{"compound": "SiH3Cl* → SiH2Cl* + H* on the Si-terminated (10-11) surface of hexagonal MoSi2", "method": "harmonic transition-state theory on RPBE//rev-vdW-DF2", "remark": "a pose with a barely broken bond is lower; the saddle is mainly another motion than the bond's breaking; further bonds break past the saddle", "300 °C reverse rate constant per site at unit coverages, log10(k/s⁻¹)": 5.2}
{"compound": "Langmuir–Hinshelwood step BH3* + Cl* → BH2* + HCl* on the (110) surface of Mo precovered with 5.3 Cl per nm²", "system": "1.12 nm² cell", "method": "harmonic transition-state theory on rev-vdW-DF2", "remark": "this method missed its lab check on clean surfaces' barriers; the layer rearranges into a higher form than its reference, and a lower one may exist; an adsorbed state may be short-lived", "300 °C reverse rate constant per site at unit coverages, log10(k/s⁻¹)": 9.8}
{"compound": "H2(ads) → 2 H(ads) on Cp-covered Ru(0001) (2.5 Cp nm⁻²)", "system": "1.59 nm² cell", "method": "harmonic transition-state theory on RPBE//rev-vdW-DF2", "300 °C reverse rate constant per site at unit coverages, log10(k/s⁻¹)": 5.8, "log10(reaction probability per collision from the gas) at 300 °C, site blocking by the layer ignored": -0.3}
{"compound": "the reaction cyclo[CH(SiH3)CHCHCHCH]* → (Cp)* + SiH3* on Si-terminated C54-TiSi2(111)", "method": "harmonic transition-state theory on rev-vdW-DF2", "remark": "this method missed its lab check on barriers; the surface itself rearranges", "300 °C reverse rate constant per site at unit coverages, log10(k/s⁻¹)": 5.8}
{"compound": "the reaction CH2C(CH)C(CH2)CH2* → CH2C(CH2)C(CH)CH* + H* on Ru/Si-terminated CsCl-type RuSi(110)", "method": "harmonic transition-state theory on rev-vdW-DF2", "remark": "this method missed its lab check on barriers; the surface itself rearranges", "300 °C reverse rate constant per site at unit coverages, log10(k/s⁻¹)": 7.9}
{"compound": "the reaction Mo(NH2)(HF)F4* → Mo(NH2)F4* + HF* on Mo/N-terminated β-Mo2N(001)", "method": "harmonic transition-state theory on rev-vdW-DF2", "remark": "this method missed its lab check on barriers; the program warned about an electronic state; no saddle, as the path falls straight to the products; a reactant or product has no intact minimum; further bonds break past the saddle", "300 °C reverse rate constant per site at unit coverages, log10(k/s⁻¹)": -7.5}
{"compound": "RhF6 + AlI3 → RhF5 + AlFI3 reaction with all species adsorbed on Al/Rh-terminated RhAl(110)", "method": "harmonic transition-state theory on RPBE//rev-vdW-DF2", "remark": "an adsorbate has partly split; no saddle, as the path falls straight to the products; further bonds break past the saddle", "300 °C reverse rate constant per site at unit coverages, log10(k/s⁻¹)": -25.3}
{"compound": "bond scission of adsorbed AlHCl that gives AlH* and Cl* on rhodium (111)", "method": "harmonic transition-state theory on RPBE//rev-vdW-DF2", "remark": "the barrier may be far too high, as the path may not begin at the reactant's lowest pose", "300 °C reverse rate constant per site at unit coverages, log10(k/s⁻¹)": 10.8}
{"compound": "the reaction IrCl2* → IrCl* + Cl* on Ir(111)", "method": "harmonic transition-state theory on RPBE//rev-vdW-DF2", "300 °C reverse rate constant per site at unit coverages, log10(k/s⁻¹)": 10.0}
{"compound": "elementary step CHCC* → CH* + C2* on θ-CuAl2(001) with Al termination", "method": "harmonic transition-state theory on RPBE//rev-vdW-DF2", "300 °C reverse rate constant per site at unit coverages, log10(k/s⁻¹)": 0.3}
{"compound": "the reaction cyclo[CH(SiI2)CHCHCHCH]* → cyclo[CH(SiI)CHCHCHCH]* + I* on Si-terminated NbSi2(10-12)", "method": "harmonic transition-state theory on optB88-vdW//rev-vdW-DF2", "remark": "the same calculation in rev-vdW-DF2 missed its lab check on barriers", "300 °C reverse rate constant per site at unit coverages, log10(k/s⁻¹)": 8.6}
{"compound": "H2O* + O* → 2 OH* on the W(110) surface", "method": "harmonic transition-state theory on rev-vdW-DF2", "remark": "this method missed its lab check on barriers", "300 °C reverse rate constant per site at unit coverages, log10(k/s⁻¹)": 10.2}